Computed values

- CsErTe2 (R-3m): PBEsol, with HSE06's band energies (remark: not converged) μ_h along c (tetragonal, trigonal or hexagonal) 11 cm²/Vs